Simulation summary

Q: What does MACE-MPA-0 (machine-learned potential) give for orthorhombic La2Pt2O3N (#69) (remark: doubtful: it relaxed to a cell whose proportions differ from the given one's by over 8%)?
A: The bulk modulus is 102 GPa.

Task: estimate the DFT (LDA) result for orthorhombic Sr2IrRuFe2Si4 (#21) (remark: doubtful: it includes the strain energy of another functional's geometry).
Answer: formation energy -0.6 eV/atom

Q: What does DFT (LDA) give for cubic Co2Si3Ge (#224)?
A: The formation energy is -0.5 eV/atom.

Q: What does hybrid DFT (HSE06) give for cubic LiMgPtSb (#216)?
A: The formation energy is -0.7 eV/atom.

Task: estimate the vdW-DF-C09 result for CrAu4 (C2/m) (+3% biaxial strain in the (001) plane).
Answer: magnetic moment 0.0 μB/atom

Task: estimate the SCAN result for trigonal Lu2H2ClI3 (#156) (remark: doubtful: it includes the strain energy of another functional's geometry).
Answer: formation energy -1.5 eV/atom

Task: estimate the PBEsol+D3(BJ) result for Ba2CdAl2O6 (C2/m) (remark: doubtful).
Answer: hole mass (harmonic mean over directions) 1.435 m_e

Task: estimate the DFT (r2SCAN) result for tetragonal Ge3SnTe4 (#121) (remark: doubtful: it relaxed to a cell whose proportions differ from the given one's by over 8%; without LO-TO splitting).
Answer: highest zone-center phonon 144 cm-1

Task: estimate the PET-OMat-S (machine-learned potential) result for tetragonal B2CSe (#122).
Answer: formation energy 0.1 eV/atom

Q: What does hybrid DFT (HSE06) give for rhombohedral AlGaAsSb (#160)?
A: The calculated band gap is 0.2 eV.

Task: estimate the HISS result for orthorhombic Cu2ZnSnS2Te2 (#42) (at 4 GPa).
Answer: volume 23 Å³/atom

Q: What does HSE06+BSE give for wurtzite aluminum nitride?
A: The refractive index at 589 nm with excitons is 2.149.
Experimentally, it has a refractive index of 2.15 (infrared).

Q: What does hybrid DFT (HSE06) give for tetragonal Ag4SnSb (#123) (+1.5% biaxial strain parallel to (110)) (remark: doubtful: the k-mesh, or the interpolation on it, may be too coarse)?
A: The energy relative to the unstrained cell is 0.099 meV/atom and the mean in-plane stress, positive in tension is -0.031 GPa.

Q: What does hybrid DFT (HSE06) give for tetragonal Ga4Al2P3As3 (#115) (+4.5% [100] uniaxial strain)?
A: The calculated smallest direct gap is 1.680 eV.

Task: estimate the DFT (PBEsol) result for tetragonal GaAl4P5 (#119).
Answer: formation energy -0.5 eV/atom

Q: What does DFT (PBEsol) give for BeHg3S2Se2 (Fmm2) (-2% biaxial strain in the (001) plane) (remark: without LO-TO splitting)?
A: The highest zone-center phonon is 526 cm-1.